Computed values

Within r2SCAN+rVV10, SrCeP2 (R-3m) is found to have a minimum cerium–phosphorus bond distance d_min of 2.86 Å and a minimum strontium–phosphorus bond distance d_min of 3.11 Å.
KNaIn2Br4 (P2/m) was studied in r2SCAN+rVV10, where its ΔEf equals -1.25 eV atom⁻¹.